First-principles data

* KTaO3 in C2/c, (010) surface, 10.6 Å film: MACE-MPA-0+D3(BJ) (machine-learned potential) surface energy 0.75 J/m²
* Ag₂CdSnS₂Se₂ in P1, #1: r²SCAN (remark: doubtful: the gap is so narrow that the bands may be inverted) hole mass (harmonic mean over directions) 0.180 m_e
* stannite Cu2HgSiTe4 in I-42m, (100) surface, 9.1 Å film: r²SCAN (remark: doubtful: it includes the strain energy of another functional's geometry) surface energy 0.51 J/m²
* Sr₅N₂SeS in Cm, #8: PBEsol hole mass (harmonic mean over directions) 1.810 m_e, shear modulus (Hill average) 24.02 GPa, Young's modulus (Hill average) 62.06 GPa, highest zone-centre vibration of the computed cell 371.4 cm⁻¹, energy of mixing from Sr5N2S2 and Sr5N2Se2 in the C2/m structure 2.064 meV/atom, Poisson's ratio (Hill average) 0.292
* Mg2Sc2Pd in I4/mmm, neutral Mg-on-Pd antisite, 25-atom cell: r²SCAN mean outward shift of the defect site's first shell of neighbours 0.119 Å, largest shift of a host atom 0.205 Å
* Zn₆S₃Se₂Te in P3m1, #156, In_Zn (site 4 of 6), sublattice concentration 1/18: r²SCAN+D3(BJ) computed widest gap near the Fermi level 0.521 eV, computed gap between filled and empty levels 0.000 eV
* Fe₄Co₃NiB₄ in Amm2, #38, V_Co⁰ (next to 4 B, 4 Co, 4 Fe and 3 Ni), supercell of 36 atoms: BEEF-vdW density of states within about 0.4 eV of the Fermi level 0.845 states/eV per atom, spin polarisation near the Fermi level -37.49 %, net spin moment of the cell 32.38 μB, largest spin moment on one atom 2.117 μB
* La₃Au₄Sn₂ in C2/m, #12, (010) facet, 7.0-Å-thick slab: PBEsol computed band gap 0.00 eV
* Sc₂PdZn₅ in P2₁/m, #11: PBEsol+DMFT largest lasting moment of a d shell in the paramagnet 0.000 μB, largest instantaneous moment of a d shell 0.686 μB
* TiMo₂Al₂ in P4/mbm, #127: SevenNet-0 (machine-learned potential) (remark: doubtful: it relaxed to a cell whose proportions differ from the given one's by over 8%) elastic constant C11 -128.8 GPa, elastic constant C12 406.3 GPa, elastic constant C13 141.1 GPa, elastic constant C33 205.2 GPa, elastic constant C44 75.36 GPa
* Nb₃Ag₂ in Fmmm, #69: r²SCAN elastic Debye temperature 320.8 K
* CuSO4, Cl substituting for O (1-fold site) in a sheet, 1 in 16: HSE06 (remark: not the ground state; doubtful: it includes the strain energy of another functional's geometry) substitution energy 1.66 eV
* SrTeO₄ in Pbcn, #60, (001) facet, 7.6-Å-thick slab: HISS electron affinity 3.44 eV
* Ba₂Au₃AgGa₄ in P-4m2, #115, Ga_Au⁰ (5-fold site), 30-site supercell, all Δμ = 0 relative to the elemental phases: PBEsol formation energy 0.30 eV
* MoVS₃Se, I_S (site 2 of 3) in a sheet, 8.33% I substitution: PBEsol density of states within about 0.4 eV of the Fermi level 0.489 states/eV per atom
* SrTaNO₂ in I4cm, #108, C_N, sublattice concentration 1/8: HSE06 computed gap between filled and empty levels 1.243 eV, net spin moment of the cell 1 μB, largest spin moment on one atom 0.464 μB
* LaCoBC in Cc, #9: HLE17 (remark: doubtful: the average over energy may be far from the value at the Fermi level itself, and can even change the other way) density of states within about 0.4 eV of the Fermi level 0.696 states/eV per atom
* V₄Cr in R-3m, #166: SevenNet-0 (machine-learned potential) lowest optical phonon at the zone centre (negative if imaginary) 122.7 cm⁻¹
* Pd₅CuIn₄ in P4/mmm, #123, (110) facet, 6.8-Å-thick slab: HSE06 computed band gap 0.00 eV
* LaY2Cu in P4/mmm: MACE-MPA-0 (machine-learned potential) formation energy -0.09 eV per atom
* La₂ZnGe in Fm-3m, #225, Ca_La, sublattice concentration 1/16: AM05 density of states within about 0.4 eV of the Fermi level 0.674 states/eV per atom
* Ba6Au3SbAs2 in Immm: r²SCAN formation energy -1.13 eV per atom
* CoCu₈ in I4/mmm, #139, (100) facet, 11.3-Å-thick slab: r²SCAN mean distance to the nearest neighbour 2.479 Å, distance between the film's outermost nuclei 9.924 Å, shortest distance between two atoms 2.454 Å
* RbGeFBr₂ in P2₁/m, #11: HSE06 computed widest gap near the Fermi level 4.448 eV, computed gap between filled and empty levels 4.448 eV
* CrCu₈ in I4/mmm, #139, (001) facet, 3.6-Å-thick slab: PBEsol computed band gap 0.00 eV
* Pt₃Cu₄Al in R3m, #160: PET-OMAD-S (machine-learned potential) elastic constant C44 46.51 GPa, Poisson's ratio (Hill average) 0.341, longitudinal speed of sound in a polycrystal 4.459 km/s, transverse speed of sound in a polycrystal 2.189 km/s, elastic Debye temperature 308.6 K
* Mn2FePt2Ni7 in Cmmm, neutral Mn vacancy, 24-atom cell, from the pure elements: PBEsol formation energy 2.08 eV
* RbHgTlCl6 in P312, neutral Tl interstitial, 27-atom cell, from the pure elements: HSE06 (remark: doubtful: it includes the strain energy of another functional's geometry) formation energy 0.07 eV
* ordered SrPt₂Ga₀.₅Al₁.₅ in C222, #21, La_Sr, sublattice concentration 1/6: PBEsol lattice constant a 6.187 Å, lattice constant b 6.234 Å, lattice constant c 10.04 Å, mean distance from the doped site to its 18 nearest neighbours 3.380 Å, change in volume per atom -0.292 %
* HfRhPdSn in F-43m: r²SCAN lattice constant a 6.508 Å
* CaScNi₂Al₄ in Amm2, #38, (010) facet, 8.0-Å-thick slab: r²SCAN density of states within about 0.2 eV of the Fermi level 0.590 states/eV per atom
* Ti₅VPd₃ in Fmm2, #42: HSE06 computed band gap 0.00 eV